DFT results

Within r²SCAN molecular dynamics, the recoil ejection of H from the surface of fully H-terminated Si(110) surface dosed with a further 6.4 H atoms per nm² (topmost H, bonded to 1 surface Si atom, initial velocity along the outward normal, 1.25 nm² supercell, T = 0 K) (remark: not checked against measurements) is found to have an estimated outward kinetic energy of the ejected H atom after a recoil of 4.058 eV of 0.11 eV and an estimated outward kinetic energy of the ejected H atom after a recoil of 5.649 eV of 1.75 eV.